Calculated properties

| Compound | Space group | System | Functional | Remark | Result |
|---|---|---|---|---|---|
| CuFePd$_{2}$ | P4/mmm | - | SOGGA11 | - | DOS within ~0.4 eV of E$_{F}$ 0.769 states/eV per atom; spin polarization P close to the Fermi level -39.99 %; largest atomic spin magnetic moment 2.902 Bohr magnetons |
| AgSbTe$_{2}$ | P-3m1 | - | optB88-vdW | - | DOS within ~0.4 eV of E$_{F}$ 0.497 states/eV per atom |
| BrPoRh | C2/m | 2D form, 2 layers | r2SCAN+rVV10 | - | calculated bandgap energy 1.02 eV |
| Sc2ZrGa2 | P4/mbm | - | PET-OMAD-S (machine-learned potential) | without LO-TO splitting | highest optical phonon frequency at Γ 280 cm-1 |
| AuBa$_{2}$P(11-20) slab | R3m | 6.8 Å film | LDA | - | ionisation energy 3.27 eV |
| SeTeZr | - | neutral $\mathrm{V_{Te}}$ in a sheet, 48-atom cell | LDA | - | calculated widest DOS gap near the Fermi level E$_{F}$ 0.201 eV; calculated energy gap between occupied and unoccupied states 0.000 eV |
| CuNiSr$_{2}$(11-20) slab | R3m | 8.3 Å film | HISS | - | work function Φ 2.64 eV |
| CuIrRu | - | slab model of the (101) surface, about 10 Å thick, with Ni for the outermost Cu | vdW-DF-C09 | - | DOS within ~0.2 eV of E$_{F}$ 1.089 states/eV per atom |
| TiRhP | P31m | neutral Ti vacancy, 27-atom cell, from the pure elements | PET-MAD-S 1.6 (machine-learned potential) | - | defect formation energy 2.47 eV |
| CoC$_{6}$N$_{6}$H$_{8}$O$_{2}$ | C2/m | neutral $\mathrm{V_{H}}$ (site 2 of 3), 46-atom cell | HSE06 | doubtful | calculated widest DOS gap near the Fermi level E$_{F}$ 2.225 eV |
| Ge$_{2}$SiSn$_{3}$ | I-4m2 | - | PET-OMat-S (machine-learned potential) | - | lowest zone-center optical phonon frequency (negative if imaginary) 49.64 cm-1 |
| CdSn$_{8}$ | I4/mmm | - | r²SCAN | - | E$_{f}$ 0.22 eV per atom |
| CoHfInNi | F-43m | - | r2SCAN+rVV10 | - | DOS within ~0.4 eV of E$_{F}$ 0.291 states/eV per atom; spin polarization P close to the Fermi level 28.23 %; largest atomic spin magnetic moment 1.568 Bohr magnetons |
| Fr$_{2}$I$_{4}$Sn(100) slab | I4/mmm | 15.3 Å film | HSE06 | - | electron affinity (EA) 3.24 eV |
| CuO$_{6}$Ru$_{2}$(100) slab | P4$_{2}$/mnm | 9.0 Å film | PBEsol | - | DOS within ~0.2 eV of E$_{F}$ 0.679 states/eV per atom |
| Ru$_{5}$Sc$_{4}$Zr(110) slab | P4/mmm | 4.5 Å film | v2-sregTM | - | work function Φ 3.98 eV |